DFT results

formula	symmetry	theory	L* (CIELAB colour)	colour parameter a*	CIELAB b* (+ yellow, − blue)	C*_ab
Sc-Ta-Ru-Rh compound ScTaRuRh	F-43m, cubic	r2SCAN	72	2	1	2
Ta2Nb9	C2/m	r2SCAN	77	2	-3	4
Ca5Au4Ge	P4/mmm	r2SCAN	78	18	11	21
Sc-Hf-Pd compound Sc2HfPd3	Cmmm, orthorhombic	r2SCAN	71	9	25	26